DFT results

When an O atom (bonded to 1 In, 1 Ga and 1 Zn at 1.84 to 2.02 Å) in amorphous InGaZnO4 of low density (5.24 g/cm³) (defect-free, quenched sample 8) is calculated with r2SCAN (remark: such values missed their lab check; a learned potential made the glass), the quadrupole coupling C_Q of ¹⁷O is 5.25 MHz and the field-gradient asymmetry η is 0.14.